Formula; Case; Method; Remark; Result
oxygen-deficient antipolar Pbca HfO2 with cation fractions of 6.25% Gd and 3.12% Ti compensated by vacancies at 1.56% of the oxygen positions; stress-free, one quasi-random Hf29Gd2TiO63 cell; HSE06 on r2SCAN+rVV10 geometries; "not checked against measurements; 4f levels left out"; computed electronic band gap (counting any defect levels) 4.89 eV
gaseous SiH2(SMe2)⁺; doublet, cation of: (dimethyl sulfide)dihydridosilicon; ωB97X-D3(BJ); -; "q_Hirshfeld(Si) 0.38 e; Hirshfeld partial charge of each terminal H ligand at the Si center -0.02 e; Hirshfeld charge on the dimethyl sulfide ligand 0.65 e; Hirshfeld spin on Si 0.77; Hirshfeld spin population ρ_spin of each single-atom H substituent on the central Si 0.05; Hirshfeld spin population on the dimethyl sulfide ligand 0.12"
IrAl(110) slab with Al/Ir termination carrying adsorbed Al(CH3CH(CH2)CH3)F2; -; r2SCAN+rVV10//rev-vdW-DF2; the same calculation in rev-vdW-DF2 missed its lab check; "E_ad (negative = bound) -2.49 eV; formation energy referenced to solid Al and gas-phase CH4, HF and H2 -2.32 eV"
homogeneous gas reaction in which SnCl4 and Al(C2H5)3 swap ligands to yield Sn(C2H5)Cl3 and Al(C2H5)2Cl; -; transition-state theory with Eckart tunneling on PBE0-D3(BJ)//ωB97X-D3(BJ); "not checked against measurements; overstated, as the saddle lies below the reactants"; "log₁₀ of the second-order rate constant (cm³ molecule⁻¹ s⁻¹) in the infinite-pressure limit at 100 °C -14.0; log₁₀ of the second-order rate constant (cm³ molecule⁻¹ s⁻¹) in the infinite-pressure limit at 200 °C -14.3; log₁₀ of the second-order rate constant (cm³ molecule⁻¹ s⁻¹) in the infinite-pressure limit at 300 °C -14.5; log₁₀ of the second-order rate constant (cm³ molecule⁻¹ s⁻¹) in the infinite-pressure limit at 400 °C -14.6"
CC(O)O adsorbed on the Mo(321) surface; -; rev-vdW-DF2; -; "smallest bond length between C of the adsorbate and Mo of the surface 2.15 Å; smallest bond length between O of the adsorbate and Mo of the surface 2.09 Å; r(C–C) within the adsorbate 1.43 Å; longest C-O bond length in the adsorbate 1.38 Å"
the gas-phase dissociative electron attachment e⁻ + LaMe2(OH) → LaMe(OH)⁻ + CH3; -; PBE0-D3(BJ)//ωB97X-D3(BJ); not checked against measurements; thermochemical reaction threshold ΔE(0 K) 1.92 eV
otherwise bare amorphous InGaZnO4 slab carrying 0.9 adsorbed HCl per nm²; 1.16 nm² cell; r2SCAN+rVV10; "from a provisional projection; one patch of a glass that a learned potential made"; "⟨ICOHP⟩ of H–O bonds, added H bound to 1 O -9.13 eV; average H–O ICOBI of added H atoms coordinated to 1 O 0.75"
ZrO2 (polar orthorhombic, Pca2_1) co-doped with Gd on 6.25% and Sc on 6.25% of cation sites, with charge-compensating vacancies on 3.12% of the O sublattice; stress-free, one quasi-random Zr28Gd2Sc2O62 cell, single domain, axis 1 the long one and 3 along the polarization as counted from fluorite; DFT-LDA; "not checked against measurements; a more distorted form of the stress-free polar phase is lower"; "stiffness tensor element c11 346 GPa; stiffness tensor element c22 378 GPa; stiffness tensor element c33 384 GPa; stiffness tensor element c23 137 GPa; stiffness tensor element c13 134 GPa; stiffness tensor element c12 160 GPa"